Calculated properties

Crystal	Space group	Case	Functional	Remark	Substitutional energy [eV]
SnGe6Si	Cm	In substituting for Ge (site 4 of 12), 1 in 36	PET-OMat-S (machine-learned potential)	-	0.5
MnFe3Co3Pt	P4mm	Ag substituting for Mn, 1 in 4	DFT-PBEsol	not the ground state	1.1
GaAl2BAs4	Pmm2	Si_Ga, 1 of 4 replaced	PET-OMat-S (machine-learned potential)	-	1.0
CdHg2ZnTe4	P-42m	Ga_Zn, 1 of 4 replaced	PET-OMat-S+D3(BJ) (machine-learned potential)	-	0.3
MoPt2Si3	Pmc21	Cu_Pt (10-fold site), 1 of 8 replaced	SCAN+rVV10	doubtful: it includes the strain energy of another functional's geometry	1.8
ThIn2PbTe4	P2/m	Tl_In (site 1 of 2), 1 of 8 replaced	r2SCAN+rVV10	-	-0.4
MgSb2P2O10	P1	C substituting for P (site 1 of 2), 1 in 6	optB88-vdW	doubtful: it includes the strain energy of another functional's geometry	4.6
NiAuSn6	C2/m	As_Sn (site 3 of 4), 1 of 24 replaced	vdW-DF-C09	doubtful: it includes the strain energy of another functional's geometry	0.0